crystal & symmetry & case & theory & remark & result \\
\hline
bare W(110) & - & N atom (bonded to 2 H, and to 2 W of the surface) of intact adsorbed NH2, coverage 0.88 per nm² & r²SCAN ΔSCF on r²SCAN+rVV10 geometries & its lab check passed, but had no case like this; at best metastable, as a reacted form is lower & core-level N 1s binding energy (from the Fermi level, calibrated to one measured line) 398.18 eV \\
CH3CH2OH* dissociation into CH3CH2O* + H* on the Mo(110) surface at an acac coverage of 2.3 nm⁻² & - & 1.75 nm² cell, acac: acetylacetonate & rev-vdW-DF2 & this method missed its lab check on clean surfaces' barriers; the layer has a lower arrangement that the search missed; the barrier may be too high, as the path starts above the reactants' lowest state; any barrier to entering the layer is left out & energy of the transition state relative to the gas-phase reactant -0.30 eV \\
Cu3Al & #59 & free-standing 0.6 nm diameter [010] nanowire, 12 atoms per axial period (Al3Cu9), setting with b longer than a & RPBE on rescaled r²SCAN geometries & this method missed its lab check on elements' work functions; partly reconstructed from the ideal cut & work function 4.10 eV \\
amorphous In-Ga mixed oxide with a molar In-to-Ga ratio of 1:2 & - & O atom (bonded to 3 In and 1 Ga; to 2 In and 1 Ga without the defect; 2.42 Å from the defect) at interstitial H (charge -1; as a hydroxyl; nearest metals Ga at 2.3 Å, Ga at 2.5 Å, In at 2.5 Å, Ga at 2.9 Å and In at 3.0 Å) & HSE06 on r²SCAN geometries & such values missed their lab check; a learned potential made the glass; metals trap two of the electrons, and in HSE06 such forms are almost never as stable as charge +1; includes a lasting rearrangement of the glass & quadrupole coupling C_Q of ¹⁷O -4.05 MHz \\
cation-codoped polar orthorhombic Hf0.5Zr0.5O2 containing Mg (3.12% of cation sites) and Ta (6.25% of cation sites) & - & fully relaxed at zero stress, one Zr15Hf14Ta2MgO64 special quasirandom structure, uniform switching path that exchanges the polar and spacer layers & r²SCAN & not checked against measurements; another path to the same state is lower & switching barrier 58.4 meV per formula unit \\
zirconium silicate (ZrSiO4) & #141 & Y(Zr)-Y(Zr) complex, charge -1, spin 1/2, about Cs symmetry, nucleus: Zr with 8 O at 2.12 to 2.30 Å, 4.1 Å from the atom with the most spin & DD-PBE0 on HSE06 geometries & the isotropic part is numerically unsure by about 3 MHz; the isotropic part lacks core polarization & isotropic ⁹¹Zr hyperfine coupling a 1.47 MHz \\
amorphous InGaZnO4 & - & H atom (neighbours Ga at 1.68 Å (which has 4 O), Zn at 1.75 Å (3 O); nearest O at 2.52 and 2.63 Å) at an O vacancy holding one H (charge -1; as H on metal; the missing O was bonded to 1 In, 2 Ga and 1 Zn; nearest metals Zn at 1.9 Å, Ga at 1.9 Å, In at 2.5 Å, Ga at 2.9 Å and Ga at 3.1 Å) & LAK on r²SCAN geometries & such values missed their lab check, which had only other elements; a learned potential made the glass; it may ionize in a larger cell; metals trap two of the electrons, and in HSE06 such forms are almost never as stable as charge +1; includes a lasting rearrangement of the glass & quadrupole coupling C_Q of ²H 0.079 MHz; field-gradient asymmetry η 0.24 \\
bare Si0.5Ge0.5(100) slab with surface dimers buckled in a p(2 × 2) pattern & - & surface Si atom (bonded to 3 Ge, and to C of the adsorbate; 0.4 Å below the adsorbate-free surface's top heavy atom) beside reacted ZnEt2 (split into C2H5Zn (on Ge) and C2H5 (on Si)), areal coverage of 0.82 per square nanometer & PBEsol ΔSCF on r²SCAN+rVV10 geometries & its lab check passed, but had no case like this; one random arrangement of the alloy; other products may be lower & core-level Si 2p3/2 binding energy (from the vacuum level of the adsorbate-free surface, calibrated to one measured line) 104.36 eV; core-level Si 2p3/2 binding-energy shift (relative to the substrate's own line) 0.07 eV \\
HCO* dissociation to CO* + H* over Si-terminated HfSi(210) (lattice constants b < c < a) & - & - & rev-vdW-DF2 & - & C-H distance in the transition state (breaking bond) 1.50 Å; magnitude of the transition state's imaginary frequency (rigid slab) 838 cm-1; net Bader charge on the adsorbate in the transition state -1.09 e; zero-point correction to the forward barrier -0.13 eV \\
Ti(0001) (clean surface) & - & ordered monolayer of the amine C10H6F17N (R-NH2 → RNH2*, R = 1H,1H,2H,2H-perfluorodecyl), Γ = 2.69 molecules nm⁻², 1/cell & optB88-vdW on rev-vdW-DF2 geometries & not checked against measurements; r2SCAN+rVV10's magnetism here may be an artefact; noisy by about 0.05 eV & work function of the uncoated surface 4.58 eV \\
thermal ALD of CuAl2 on Al/Cu-terminated θ-CuAl2(101) from Cu(dmap)2, then Al(CH3)2Cl, then H2 & - & doses: 10 Pa for 2 s then 100 Pa for 10 s then 100 Pa for 10 s, with 5 s purges, dmap: 1-dimethylamino-2-propoxide & a mean-field microkinetic model on rev-vdW-DF2 (worse than guessing on published processes) & this model missed its lab check; the precursor already loosens a ligand as it lands; the model has no sink for the precursor's carbon, so any that stays limits growth; saturation is unsure, as dense layers rebuild the surface; self-limited growth, off the film's composition, with solid Al2O3 favoured; not yet steady & net Al growth per cycle (300 °C) 0.31 atoms/nm²; net Cu growth per cycle (300 °C) 0.88 atoms/nm² \\
Cl monomer on bare GaAs(110) & - & - & r²SCAN+rVV10 & this method missed its lab check on barriers & hopping diffusion barrier in the easiest direction 0.635 eV; hopping diffusion barrier in the second easiest direction 1.185 eV \\